DFT results

1. tetragonal lanthanum zinc gallium germanide LaZn2GaGe in P4/nmm, #129, neutral Va_Ga, periodic cell with 40 atoms: BLYP mean density of states in a window of roughly ±0.4 eV centred on EF 0.290 states/eV per atom
2. Hf3TiSe6Te2 in P2/m, S substituting for Te, 1 in 4: r2SCAN (remark: doubtful: the cells may differ in a second way, such as a distortion that only some of them made, so their differences needn't come from the stated change) mean density of states in a window of roughly ±0.4 eV centred on EF 0.208 states/eV per atom
3. tetragonal intermetallic SrNiPb3 in I4mm, #107: r2SCAN mean density of states in a window of roughly ±0.4 eV centred on EF 0.399 states/eV per atom
4. ZrNbMo in Imma, W substituting for Mo, 8.33% W: r2SCAN+SOC mean density of states in a window of roughly ±0.4 eV centred on EF 1.051 states/eV per atom
5. rhombohedral intermetallic Y3Cu2Ga7 in R-3m, #166: SOGGA mean density of states in a window of roughly ±0.4 eV centred on EF 0.347 states/eV per atom
6. rhombohedral In2TeSe in R-3m, #166, neutral Se_In, periodic cell with 28 atoms: r2SCAN-L mean density of states in a window of roughly ±0.4 eV centred on EF 0.422 states/eV per atom
7. tetragonal intermetallic FeIr6Pt in P4/mmm, #123, Co_Ir (next to 2 Fe, 8 Ir and 2 Pt), 1 out of 24: HSE06 mean density of states in a window of roughly ±0.4 eV centred on EF 0.686 states/eV per atom, spin polarization around the Fermi energy 5.24 %, total spin moment per cell 17.73 μ_B, max. atomic spin moment ms 3.657 μ_B
8. tetragonal intermetallic TaPd in P4/nmm, #129, Mo_Ta, 1 out of 16: HISS mean density of states in a window of roughly ±0.4 eV centred on EF 0.405 states/eV per atom
9. tetragonal intermetallic WPdNi6 in P4/mmm, #123, Pt_Pd, 1 out of 4: HSEsol mean density of states in a window of roughly ±0.4 eV centred on EF 0.369 states/eV per atom
10. ZrNi2Cu in I4/mmm, neutral Zr vacancy, 32-atom cell: HSE06 mean density of states in a window of roughly ±0.4 eV centred on EF 0.338 states/eV per atom
11. tetragonal europium iron silicide EuFe2Si2 in I4/mmm, #139: r2SCAN (remark: doubtful: it relaxed to a cell whose proportions differ from the given one's by over 8%) mean density of states in a window of roughly ±0.4 eV centred on EF 1.535 states/eV per atom, spin polarization around the Fermi energy 61.25 %, max. atomic spin moment ms 6.643 μ_B
12. MgMn2Pd5 in I4/mmm, neutral Pd vacancy (next to 2 Mg, 4 Mn and 6 Pd), 32-atom cell: PBEsol mean density of states in a window of roughly ±0.4 eV centred on EF 0.460 states/eV per atom, total spin moment per cell 0.048 μ_B, max. atomic spin moment ms 3.760 μ_B
13. orthorhombic intermetallic Ti2NbAl3 in Cmmm, #65, Zn_Al (next to 4 Al, 2 Nb and 6 Ti), 1 out of 18: AM05 mean density of states in a window of roughly ±0.4 eV centred on EF 0.716 states/eV per atom
14. Fe3CoPt2Ni6 in Pm: r2SCAN mean density of states in a window of roughly ±0.4 eV centred on EF 0.791 states/eV per atom, spin polarization around the Fermi energy -60.50 %, max. atomic spin moment ms 3.136 μ_B, formation energy referenced to the Pm phases of FePtNi2 and FeCoNi2 9.704 meV per atom
15. hexagonal intermetallic Mg3RuPd2Sn3 in P-62m, #189: TM mean density of states in a window of roughly ±0.4 eV centred on EF 0.434 states/eV per atom
16. tetragonal intermetallic YTi3Pd12 in P4/mmm, #123, neutral Va_Pd (site 2 of 5), periodic cell with 32 atoms: mBEEF mean density of states in a window of roughly ±0.4 eV centred on EF 0.224 states/eV per atom
17. tetragonal intermetallic ScAg5 in P4/mmm, #123: optB88-vdW mean density of states in a window of roughly ±0.4 eV centred on EF 0.460 states/eV per atom
18. beta-Hg in I4/mmm, #139, neutral H_i, periodic cell with 32 atoms: HSE12s (remark: doubtful) mean density of states in a window of roughly ±0.4 eV centred on EF 0.205 states/eV per atom
19. monoclinic hafnium indium telluride Hf2InTe4 in P2/m, #10, neutral In_Hf (site 2 of 2), periodic cell with 28 atoms: optB88-vdW mean density of states in a window of roughly ±0.4 eV centred on EF 0.329 states/eV per atom
20. rhombohedral intermetallic Sc4Ag2CuAl in R-3m, #166: HSE06 mean density of states in a window of roughly ±0.4 eV centred on EF 0.570 states/eV per atom
21. tetragonal intermetallic Ti2NbRh3 in P4/mmm, #123, neutral Va_Rh (14-fold site), periodic cell with 24 atoms: optB86b-vdW mean density of states in a window of roughly ±0.4 eV centred on EF 0.874 states/eV per atom
22. Nb2WMo4 in R3m, V substituting for Mo (next to 4 Mo and 4 Nb), 1 in 16: HSE06 mean density of states in a window of roughly ±0.4 eV centred on EF 0.432 states/eV per atom
23. cubic intermetallic MgYAu2 in Fm-3m, #225, Cd_Mg, 1 out of 8: r2SCAN+SOC mean density of states in a window of roughly ±0.4 eV centred on EF 0.465 states/eV per atom
24. orthorhombic niobium molybdenum rhenium sulfide NbMo2ReS8 in Pmm2, #25, I_S (next to 1 Mo and 2 Nb), 1 out of 16: HSE12s+SOC mean density of states in a window of roughly ±0.4 eV centred on EF 0.216 states/eV per atom
25. monoclinic zirconium titanium telluride ZrTiTe4 in P2/m, #10, neutral Va_Ti, periodic cell with 48 atoms: rVV10 mean density of states in a window of roughly ±0.4 eV centred on EF 0.469 states/eV per atom
26. rhombohedral strontium gallium nitride Sr6Ga5N in R-3c, #167: HISS mean density of states in a window of roughly ±0.4 eV centred on EF 0.376 states/eV per atom
27. triclinic intermetallic Ca4Cu in P-1, #2, neutral B_i, periodic cell with 30 atoms: vdW-DF3-opt2 mean density of states in a window of roughly ±0.4 eV centred on EF 1.017 states/eV per atom
28. trigonal tantalum niobium vanadium carbide TaNb4VC3 in P3m1, #156, neutral Ta_i, periodic cell with 36 atoms: AM05 mean density of states in a window of roughly ±0.4 eV centred on EF 0.551 states/eV per atom
29. tetragonal intermetallic Ca4Ag3AuPb8 in I-42m, #121: BEEF-vdW mean density of states in a window of roughly ±0.4 eV centred on EF 0.486 states/eV per atom
30. cubic intermetallic Mo6PtGa in Pm-3, #200, neutral Mo_Ga, periodic cell with 32 atoms: r2SCAN-L mean density of states in a window of roughly ±0.4 eV centred on EF 0.733 states/eV per atom
31. orthorhombic intermetallic Pd14CuBi in Amm2, #38: r2SCAN mean density of states in a window of roughly ±0.4 eV centred on EF 1.289 states/eV per atom
32. Ta4AlC3 in P63/mmc, Pb substituting for Al, 25% Pb: WC mean density of states in a window of roughly ±0.4 eV centred on EF 0.324 states/eV per atom